DFT results

| Compound | System | Theory | Remark | Kinetic energy of Cl along the surface normal at t = 10.3 fs [eV] | Kinetic energy of Cl along the surface normal at t = 19.3 fs [eV] | Kinetic energy of Cl along the surface normal at t = 31.3 fs [eV] | Kinetic energy of Cl along the surface normal at t = 44.8 fs [eV] | Kinetic energy of Cl along the surface normal at t = 59.8 fs [eV] |
|---|---|---|---|---|---|---|---|---|
| reconstructed amorphous Si3N4 with NH2 and NH, plus 0.9 HCl per nm² | recoil ejection of Cl from the surface, Cl coordinated to 1 Si of the surface and sitting 0.42 Å below the top atom, one run after a 6.127 eV kick straight out along the normal, lateral cell area 1.16 nm², 0 K | r2SCAN molecular dynamics | the fragment may still share charge with the slab where its flight was stopped; a learned potential made the glass | 5.07 | 3.98 | 2.97 | 2.26 | 1.86 |